Computed values

| Crystal | Symmetry | System | Theory | Remark | Energy of formation [eV] |
|---|---|---|---|---|---|
| ZrPtGa | P63/mmc | neutral zirconium antisite on the platinum site (Zr_Pt), 36-atom simulation cell, with respect to the elemental phases | r²SCAN+SOC | doubtful | 2.3 |